Formula  Symmetry  Case  Method  Remark  Result
am-InGaZnO4  -  O atom (bonded to 2 In, 1 Ga and 1 Zn; 3.52 Å from the defect) at an O vacancy holding two H (charge +2; as one H on metal and a hydroxyl; the missing O was bonded to 2 Ga and 1 Zn; nearest metals Ga at 2.0 Å, Zn at 2.1 Å, Ga at 2.5 Å, Ga at 3.1 Å and In at 3.4 Å)  LAK on r²SCAN geometries  such values missed their lab check; a learned potential made the glass  NQCC C_Q for ¹⁷O 2.34 MHz
gaseous Zn(allyl)2⁻  -  doublet, rearranged, anion of: bis(allyl)zinc  ωB97X-D3(BJ)  -  ZPE 3.728 eV
slab model of the orthorhombic Pca21 HfO2 (110) surface (free-standing, 8 cation layers)  -  c as the polar axis, uptake of 1 H2O per surface in a 36 Å² cell  r²SCAN+rVV10  not checked against measurements  d_1,2 (cation layers numbered from the surface, mean of both surfaces) 1.446 Å; d_2,3 (cation layers numbered from the surface, mean of both surfaces) 2.118 Å; d_3,4 (cation layers numbered from the surface, mean of both surfaces) 1.538 Å; d_4,5 (cation layers numbered from the surface, mean of both surfaces) 2.069 Å
Si  P6_3/mmc, hexagonal  slip by 1/3[2-1-10] on the (0001) plane, shuffle set  PBEsol on r²SCAN geometries  not checked against measurements  γus (normal relaxation only) 1621 mJ/m²
regular Si-Ge bond near the interface of SiO2 on Ge(001)  -  0.2 Å into the amorphous SiO2 from interface 2, total charge 0, reaction: Si-Ge + H2 → Si-H + H-Ge  HISS + transition-state theory with a kT/h prefactor  one path at one site in one model; the reactants have a lower arrangement; not checked against measurements  log10 of the ZPE-corrected forward rate constant in s⁻¹ at 125 °C -16.7; log10 of the ZPE-corrected forward rate constant in s⁻¹ at 400 °C -4.4
CH3 adsorbed on Mo(321) precovered with 5.4 C per nm²  -  1.11 nm² cell  rev-vdW-DF2  this method missed its lab check on clean surfaces; the surface itself rearranges; the layer rearranges into a lower form than its reference  surface binding energy of the adsorbate, Eb (negative if bound) -3.09 eV; adsorption energy penalty vs. the clean surface (positive = weaker binding) -0.27 eV
polar orthorhombic (Pca21) HfO2 with Sr on 6.25% of the cation sites and compensating vacancies on 3.12% of the O sites, with the dopants filling adjacent cation planes in turn, normal to the polar phase's c axis  -  stress-free, Hf30Sr2O62 cell, single domain, axis 1 the long one and 3 along the polarization as counted from fluorite  r²SCAN+rVV10  not checked against measurements  C11 383 GPa; C22 341 GPa; C33 370 GPa; C23 110 GPa; C13 118 GPa; C12 142 GPa
Ru(0001) with a quarter monolayer of atomic oxygen adsorbed at hcp hollows in a (2×2) arrangement  -  C atom (bonded to H, 2 C and Ru, and to Ru of the surface) of intact adsorbed Ru(EtCp)2, surface coverage 0.99 nm⁻²  r²SCAN on r²SCAN+rVV10 geometries  -  initial-state Bader charge of C (no core hole) -0.28 e; Q_Bader of C (final state, incl. core-hole charge) -1.19 e; Bader electrons gained by the adsorbate upon core-hole creation (overestimates the charge transfer) 0.51
ε-Cu3Sn  Pmmn, orthorhombic  cell chosen so that a < b  TASK  not checked against measurements  ballistic-limit conductance per cross-sectional area, current crossing the (111) plane 0.775 ×10¹⁵ S/m²; ⟨G/A⟩ in the ballistic limit, averaged over all plane normals 0.768 ×10¹⁵ S/m²
gas-phase reaction C6H5NH2 + Si(OH)3(Si(OH)3) → SiH(OH)3 + Si(OH)3(NHC6H5)  -  second reactant: a molecular model of an oxygen vacancy, which is an Si-Si bond; surface modeled: silica  transition-state theory with Eckart tunneling on PBE0-D3(BJ)//ωB97X-D3(BJ)  not checked against measurements; another path may be far faster  common logarithm of the high-pressure limiting rate coefficient in cm³ molecule⁻¹ s⁻¹ at 100 °C -31.7; common logarithm of the high-pressure limiting rate coefficient in cm³ molecule⁻¹ s⁻¹ at 200 °C -28.6; common logarithm of the high-pressure limiting rate coefficient in cm³ molecule⁻¹ s⁻¹ at 300 °C -26.6; common logarithm of the high-pressure limiting rate coefficient in cm³ molecule⁻¹ s⁻¹ at 400 °C -25.2
Si–N bond cleavage in Si(OH)3-NHCH3 (a cluster model of SiCN) by OH⁻ in aqueous solution  -  3 extra explicit H2O, [etchant] = 1 M, associative pathway  ωB97M-V/SMD//B3LYP-D4  this method missed its lab check  electronic energy ΔE of the prereaction complex referenced to the free reactants -85.8 kJ/mol; ΔE_elec of TS1 (Si–O formation, H transfer) vs. separated reactants -28.5 kJ/mol; electronic energy of intermediate 1 (adduct) referenced to the infinitely separated reactants -63.5 kJ/mol; electronic energy of TS2 (H transfer) relative to the separated reactants -48.5 kJ/mol; electronic energy of the addition intermediate Int2 relative to the separated-reactant asymptote -84.9 kJ/mol; electronic energy of the third saddle point (H transfer) relative to the separated-reactant limit -78.1 kJ/mol
C14 Laves phase Mg2Cu3Si  -  r²SCAN geometry  DFT-HSE06  -  ballistic-limit conductance per cross-sectional area, current crossing the (0001) plane 0.635 ×10¹⁵ S/m²; ballistic-limit conductance per cross-sectional area, current crossing the (10-10) plane 0.386 ×10¹⁵ S/m²; ballistic-limit conductance per cross-sectional area, current crossing the (11-20) plane 0.399 ×10¹⁵ S/m²; ballistic-limit conductance per cross-sectional area, current crossing the (10-11) plane 0.474 ×10¹⁵ S/m²
intermetallic AuBe  P2_13, cubic  r²SCAN geometry  DFT-r2SCAN  -  ballistic-limit conductance per cross-sectional area, current crossing the (001) plane 0.547 ×10¹⁵ S/m²; ballistic-limit conductance per cross-sectional area, current crossing the (110) plane 0.546 ×10¹⁵ S/m²; ballistic-limit conductance per cross-sectional area, current crossing the (111) plane 0.557 ×10¹⁵ S/m²
β-Si3N4  P63/m  Sn migration by the interstitial mechanism, path: the lowest for long-range travel along one line, charge 0  DFT-HSE06  not checked against measurements  lowest principal value of the elastic dipole difference, saddle point minus orientation-averaged ground state (positive = expansive) -1.8 eV; intermediate principal component of the activation elastic dipole, saddle point minus orientation-averaged ground state (positive if it expands the crystal) 0.0 eV; ΔP_max, largest principal elastic dipole of the transition state after subtracting the orientation-averaged ground-state dipole (positive for dilatation of the crystal) 0.0 eV
wurtzite BeO  -  B_Be defect, energetically preferred configuration in each charge state  DD-r²SCAN  not checked against measurements  relaxation volume of the defect with charge -1, electron chemical potential at the VBM 5.3 Å3; relaxation volume in charge state -1 with the Fermi level at the conduction band minimum -2.8 Å3; dE_f/dε_∥ ((001) biaxial strain, tension positive, charge state -1, EF = E_VBM) -197 meV/%; lowest slope of formation energy vs. tensile strain among defect orientations, uniaxial stress along [100], charge -1, Fermi level at the valence band maximum -110 meV/%; maximum strain derivative of the defect formation energy over orientations, uniaxial tension along [100], charge state -1, Fermi level at the VBM -3 meV/%
Ti adatom on freestanding monolayer 2H-WS2 under 4% biaxial tensile strain  -  -  rev-vdW-DF2  -  stable defect charge q (EF = midgap) 0.00 e
individual Rh atom on a free-standing 1H-MoS2 membrane with a single-atom Mo vacancy  -  adsorption configuration, supercell of 80 atoms excluding the adatom  r²SCAN+rVV10  -  highest occupied molecular orbital (HOMO) energy with respect to the vacuum on the atom's side of the sheet -5.48 eV; lowest unoccupied level relative to vacuum on the atom side -5.01 eV
bare W(110)  -  reaction Ta(NtBu)(NMe2)3 → C10H26N4Ta* + H* (by C-H scission; Ta(NtBu)(NMe2)3 = (tert-butylimido)tris(dimethylamido)tantalum), 1.13 nm² cell  r²SCAN+rVV10  -  dTS(C–H) of the bond cleaved in the reaction 1.29 Å; lower bound on the saddle-point imaginary frequency 665 cm⁻¹; ZPE contribution to the energy of the transition state measured from the separated reactants -0.19 eV
non-crystalline In–Ga–Zn oxide with [In]:[Ga]:[Zn] = 1:1:4  -  O atom (bonded to 2 Ga and 2 Zn; 3.19 Å from the defect) at an O vacancy (charge 0; the missing O was bonded to 1 In, 1 Ga and 2 Zn; nearest metals Ga at 1.6 Å, Zn at 1.7 Å, In at 2.4 Å, Zn at 2.6 Å and Zn at 3.3 Å)  DFT-r2SCAN  such values missed their lab check; a learned potential made the glass  NQCC C_Q for ¹⁷O -2.06 MHz; quadrupole asymmetry parameter η 0.78
(101)-oriented alpha-cristobalite SiO2 with 4.9 Q3 Si-OH surface sites per nm²  -  band of the skeletal bend at CH bonded to two C and Ru (mixed with the antisymmetric Ru-C stretch of CH bonded to two C and Ru; one mode per cell) at the reacting site after the step O-H* + Ru(EtCp)(dmpd) → O-Ru(EtCp)* + Hdmpd (dmpd = 2,4-dimethylpentadienyl), simulation cell of 1.6 nm²  rev-vdW-DF2  not checked against measurements; the product may have lower forms  IIR per cell (E ⊥ surface) 2.4 km/mol
initially unpassivated aluminum (110) surface with chlorine adsorbed to an areal density of 1.1 atoms/nm²  -  cell area 0.90 nm²  r²SCAN+rVV10  from a provisional projection  initial mean ICOHP of intact Al–Al backbonds, surface Al later bonded to 1 added Cl -2.21 eV; mean ICOHP of the intact Al–Al back bonds after modification, for surface Al bonded to 1 added Cl -1.92 eV
gaseous PtF6  -  name: platinum hexafluoride  binary-encounter-Bethe (BEB) theory on Hartree-Fock orbitals with an ωB97M-V threshold  not checked against measurements; its ionization threshold is unsure; Hartree-Fock's electronic state may differ from DFT's  σ_ion (total, electron impact, 15 eV) 0.0132 Å²; σ_ion (total, electron impact, 20 eV) 0.288 Å²; σ_ion (total, electron impact, 30 eV) 2.73 Å²; σ_ion (total, electron impact, 50 eV) 6.10 Å²; σ_ion (total, electron impact, 70 eV) 7.74 Å²; σ_ion (total, electron impact, 100 eV) 8.70 Å²
hexafluorobutadiene adsorbed on bare Co(0001)  -  intact molecule, surface coverage 1.19 nm^-2  rev-vdW-DF2  -  shortest C(adsorbate)-Co(surface) bond length 1.94 Å
monoclinic (P21/c) ZrO2 with Mg on 3.12% of the cation sites and compensating vacancies on 1.56% of the O sites  -  clamped to the polar phase's (001) plane at +3% biaxial strain, in its own lowest orientation, one quasi-random Zr31MgO63 cell  DFT (LDA)  not checked against measurements  pseudocubic lattice parameter, shortest axis 5.066 Å; intermediate edge length of the pseudocubic cell 5.165 Å; maximum pseudocubic lattice parameter 5.359 Å
the gas-phase ion-pair formation e⁻ + NbF5(CO) → NbF5⁻ + CO⁺ + e⁻  -  -  ωB97M-V//ωB97X-D3(BJ)  not checked against measurements  thermodynamic threshold (T = 0 K) 12.57 eV
two-atom system of uncharged Ga and Hf in free space  -  lowest-energy electronic solution found, vs. two non-interacting atoms  scalar-relativistic MP2  not checked against measurements; lacks spin-orbit coupling, which matters here  interatomic potential energy U(r) at r = 1 Å 165.2 eV; interatomic potential energy U(r) at r = 1.1 Å 104.4 eV; interatomic potential energy U(r) at r = 1.2 Å 66.71 eV; interatomic potential energy U(r) at r = 1.3 Å 42.93 eV; interatomic potential energy U(r) at r = 1.4 Å 27.74 eV; interatomic potential energy U(r) at r = 1.5 Å 17.95 eV
non-crystalline In–Ga–Zn oxide with [In]:[Ga]:[Zn] = 3:1:1  -  O atom (of a hydroxyl; neighbours In at 2.20 Å (which has 5 O), In at 2.21 Å (6 O), In at 2.38 Å (6 O); H at 1.009 Å; 1.01 Å from the defect) at interstitial H (charge +1; as a hydroxyl; nearest metals In at 2.6 Å, In at 2.6 Å, In at 2.8 Å, In at 2.9 Å and In at 3.1 Å), 1 eV broadening, energies calibrated against the measured ZnO peak  r²SCAN with half a core hole  such values missed their lab check; a learned potential made the glass  oxygen K-edge XAS onset (0.25 Mb cross-section threshold) 533.08 eV; E_centroid (O K-edge XAS, 528–548 eV) 539.58 eV; X-ray absorption peak energy Ep (O K edge, 1st of 2 peaks) 534.6 eV; E_peak (O K-edge XAS, 2nd of 2 peaks) 539.6 eV
amorphous Ga-Zn oxide (Ga:Zn = 2:1)  -  O atom (bonded to 2 Ga and 2 Zn at 1.85 to 2.16 Å), defect-free, quenched sample 1  r²SCAN with semicore states  such values missed their lab check; a learned potential made the glass  NQCC C_Q for ¹⁷O -3.52 MHz
F at the Σ3(112)[1-10] symmetric tilt GB in fcc Rh  -  substitutional at Rh site, 2.83 solute atoms/nm²  PBEsol + Landauer transport  the same calculation in r2SCAN missed its lab check on pure metals' clean boundaries; may not be converged  added area-specific resistance vs. the undoped boundary 0.113 fΩ m²; RA 0.498 fΩ m²; 1 − T̄ (T̄ = mean electron transmission probability) 53.4 %; specific Landauer conductance (per unit area) 1.072 ×10¹⁵ S/m²
clean Cu(111) surface  -  reaction Hf(NMe2)4 → C8H23HfN4* + H* (by C-H scission; Hf(NMe2)4 = tetrakis(dimethylamido)hafnium) at a full inhibitor layer of butylamine (bound by BuNH2 → C4H10N* + ½ H2; 6.1 per nm²), less one molecule per cell,, lateral cell area 1.48 nm², under 10 Pa of gas  transition-state theory on rev-vdW-DF2//r²SCAN+rVV10  not checked against measurements; with estimated vibrations  log k (base 10, k in s⁻¹) for the surface reaction from the adsorbed state at 250 °C -17.0
SnO2 in non-crystalline form  -  reaction Sn-O + HF → Sn-F + H-O of one molecule with one Sn-O bond, one site picked for a low-lying product, d(Sn–O) = 1.97 Å, ∠Sn–O–Sn = 142°, attacked Sn bound to 5 O, leaving O to 2 Sn  r²SCAN+rVV10  a learned potential made the glass; other bonds change too; the molecule splits at another bond first; the attacked bond doesn't fully break  zero-point contribution to the energy of reaction (referenced to the isolated molecule and pristine glass) 0.11 eV
La-for-Hf substitution at the (110)-plane 180° ferroelectric domain wall in o-phase (Pca2_1) Hf0.5Zr0.5O2  -  with the tetragonal pattern reversed and the polar layers in register, cations ordered in planes that alternate along c, charge -1, defect at (0, 0, 0) of the non-polar parent's cell, one defect per 74 Å² of wall  HSE06 on r²SCAN+rVV10 geometries  not checked against measurements; the wall slides freely from some places; the wall is held partway through a step, so it depends on the defects' spacing; uncorrected for its images' field, which can attract the wall  Eb to the domain wall (positive if attractive) 0.100 eV